Computed values

r2SCAN predicts that AuAgF6 (P312, trigonal) has an elastic constant (C11) of 43.9 GPa, an elastic constant (C12) of 27.0 GPa, an elastic constant (C13) of 39.7 GPa, an elastic constant (C33) of 73.0 GPa, an elastic constant (C44) of 24.6 GPa and an elastic constant (C15) of 7.7 GPa.
r2SCAN gives AlY3O6 (Cmc2_1, orthorhombic) an elastic constant (C44) of 65.3 GPa, an elastic constant (C55) of 58.6 GPa and an elastic constant (C66) of 52.9 GPa.
r2SCAN gives MgAgAsO4 (I-4, tetragonal) an elastic constant (C16) of 1.8 GPa.
PBEsol+U gives Nb3CaO8 (Cm, monoclinic) an elastic constant (C44) of 14.2 GPa, an elastic constant (C55) of 24.7 GPa, an elastic constant (C66) of 31.2 GPa, an elastic constant (C15) of 12.0 GPa, an elastic constant (C25) of 6.0 GPa and an elastic constant (C35) of 31.4 GPa.
r2SCAN and HSE06 gives CaYO2(O2) (Cm) an elastic constant (C44) of 35.0 GPa, an elastic constant (C55) of 45.7 GPa, an elastic constant (C66) of 5.8 GPa, an elastic constant (C15) of -15.1 GPa, an elastic constant (C25) of 16.3 GPa and an elastic constant (C35) of 13.7 GPa.
r2SCAN+U and HSE06 gives VAlCa2O5 (Cm, monoclinic) an elastic constant (C46) of 8.9 GPa.
r2SCAN gives Ag2CaSiS4 (I222, orthorhombic) an elastic constant (C11) of 104 GPa, an elastic constant (C12) of 37.8 GPa, an elastic constant (C13) of 50.3 GPa, an elastic constant (C22) of 72.1 GPa, an elastic constant (C23) of 32.0 GPa and an elastic constant (C33) of 51.3 GPa.
r2SCAN predicts that GePN3 (P2_1, monoclinic) has an elastic constant (C11) of 198 GPa, an elastic constant (C12) of 26.3 GPa, an elastic constant (C13) of 61.0 GPa, an elastic constant (C22) of 320 GPa, an elastic constant (C23) of 54.7 GPa and an elastic constant (C33) of 316 GPa.
r2SCAN gives Ti2BaO5 (C2, monoclinic) an elastic constant (C44) of 94.3 GPa, an elastic constant (C55) of 76.6 GPa, an elastic constant (C66) of 86.8 GPa, an elastic constant (C15) of 13.3 GPa, an elastic constant (C25) of -11.4 GPa and an elastic constant (C35) of -1.3 GPa.
r2SCAN+U and HSE06 gives K2VO(P2O7) (P4bm) an elastic constant (C11) of 174 GPa, an elastic constant (C12) of 67.6 GPa, an elastic constant (C13) of 22.9 GPa, an elastic constant (C33) of 46.8 GPa, an elastic constant (C44) of 19.0 GPa and an elastic constant (C66) of 62.3 GPa.
r2SCAN predicts that SrGeOS2 (P2_12_12_1, orthorhombic) has an elastic constant (C44) of 22.4 GPa, an elastic constant (C55) of 26.3 GPa and an elastic constant (C66) of 20.7 GPa.
r2SCAN gives In2Li2SiS6 (Cc, monoclinic) an elastic constant (C44) of 17.2 GPa, an elastic constant (C55) of 20.8 GPa, an elastic constant (C66) of 19.7 GPa, an elastic constant (C15) of -5.2 GPa, an elastic constant (C25) of -0.9 GPa and an elastic constant (C35) of -3.2 GPa.
r2SCAN predicts that ZnAl2GeN4 (I-42m) has an elastic constant (C11) of 294 GPa, an elastic constant (C12) of 151 GPa, an elastic constant (C13) of 158 GPa, an elastic constant (C33) of 285 GPa, an elastic constant (C44) of 169 GPa and an elastic constant (C66) of 168 GPa.
r2SCAN+rVV10 and r2SCAN predicts that AuAgBaGeSe4 (C2, monoclinic) has an elastic constant (C46) of -4.1 GPa.
r2SCAN gives ZnBeS2 (Pmn21) an elastic constant (C44) of 65.6 GPa, an elastic constant (C55) of 63.0 GPa and an elastic constant (C66) of 32.6 GPa.
r2SCAN predicts that half-Heusler NiScSb has an elastic constant (C11) of 218 GPa, an elastic constant (C12) of 60.6 GPa and an elastic constant (C44) of 71.5 GPa.
r2SCAN gives RhIn7GeO8 (F-43m, cubic) an elastic constant (C11) of 235 GPa, an elastic constant (C12) of 76.6 GPa and an elastic constant (C44) of 38.6 GPa.
r2SCAN gives TiK2Si3O9 (R3, rhombohedral) an elastic constant (C11) of 115 GPa, an elastic constant (C12) of 30.4 GPa, an elastic constant (C13) of 17.6 GPa, an elastic constant (C33) of 90.0 GPa, an elastic constant (C44) of 46.2 GPa and an elastic constant (C14) of -6.3 GPa.
r2SCAN+rVV10 and r2SCAN gives γ-SeO2 an elastic constant (C11) of 146 GPa, an elastic constant (C12) of 13.8 GPa, an elastic constant (C13) of 8.8 GPa, an elastic constant (C22) of 54.8 GPa, an elastic constant (C23) of 22.6 GPa and an elastic constant (C33) of 31.0 GPa.
r2SCAN+rVV10 and r2SCAN gives Mg4CdSe5 (P3m1) an elastic constant (C11) of 74.4 GPa, an elastic constant (C12) of 43.5 GPa, an elastic constant (C13) of 36.9 GPa, an elastic constant (C33) of 78.2 GPa, an elastic constant (C44) of 14.5 GPa and an elastic constant (C14) of -0.1 GPa.
r2SCAN+U and HSE06 predicts that V3NiO8 (C2, monoclinic) has an elastic constant (C11) of 23.6 GPa, an elastic constant (C12) of -0.3 GPa, an elastic constant (C13) of -5.6 GPa, an elastic constant (C22) of 8.7 GPa, an elastic constant (C23) of -3.6 GPa and an elastic constant (C33) of 9.6 GPa.
r2SCAN gives SrLiB3S6 (Cc, monoclinic) an elastic constant (C44) of 8.7 GPa, an elastic constant (C55) of 7.7 GPa, an elastic constant (C66) of 15.9 GPa, an elastic constant (C15) of 8.1 GPa, an elastic constant (C25) of 0.6 GPa and an elastic constant (C35) of -0.7 GPa.
r2SCAN and HSE06 predicts that FeCaOSe (Cmc2_1, orthorhombic) has an elastic constant (C11) of 116 GPa, an elastic constant (C12) of 58.9 GPa, an elastic constant (C13) of 32.8 GPa, an elastic constant (C22) of 84.0 GPa, an elastic constant (C23) of 32.8 GPa and an elastic constant (C33) of 143 GPa.
r2SCAN+rVV10 and r2SCAN gives ordered Hg0.5Zn0.5Se (Cm, monoclinic) an elastic constant (C11) of 97.3 GPa, an elastic constant (C12) of 37.6 GPa, an elastic constant (C13) of 45.9 GPa, an elastic constant (C22) of 88.7 GPa, an elastic constant (C23) of 49.8 GPa and an elastic constant (C33) of 88.5 GPa.